DFT results

formula; system; method; remark; smallest-magnitude principal value of the ⁴³Ca hyperfine tensor [MHz]; intermediate-magnitude principal value of the ⁴³Ca hyperfine tensor [MHz]; ⁴³Ca principal hyperfine constant A_3 (largest in magnitude) [MHz]
alpha-alumina; (Ca_Al + Ga_Al) complex, charge 0, spin 1/2, about C1 symmetry, nucleus: Ca with 6 O at 2.08 to 2.32 Å, part of the defect, 4.13 Å from the atom with the most spin; HSE06 hybrid DFT; the isotropic part lacks core polarization; -5.69; -5.71; -14.6